{"formula": "4H-SiC", "case": "defect pair of magnesium on the silicon site and sulfur on the carbon site (MgSi–SC), most stable geometry for each charge state", "xc": "DD-r2SCAN", "remark": "not checked against measurements", "lowest principal value of the elastic dipole tensor for q = +1, EF = E_VBM (positive = expansive) [eV]": 13.7, "elastic dipole tensor, middle principal component, q = +1, EF at VBM, positive if the defect expands the lattice [eV]": 24.0, "largest principal elastic dipole component, q = +1, Fermi level referenced to and set at the VBM (positive sign for lattice dilation) [eV]": 29.9}
{"formula": "θ-Al2O3", "case": "defect pair of fluorine on the oxygen site and hafnium on the aluminum site (FO–HfAl), most stable geometry for each charge state", "xc": "DFT-r2SCAN", "remark": "the supercell may bias an open shell's anisotropy; not checked against measurements", "lowest principal value of the elastic dipole tensor for q = -1, EF = E_VBM (positive = expansive) [eV]": 15.9, "elastic dipole tensor, middle principal component, q = -1, EF at VBM, positive if the defect expands the lattice [eV]": 20.5, "largest principal elastic dipole component, q = -1, Fermi level referenced to and set at the VBM (positive sign for lattice dilation) [eV]": 21.5}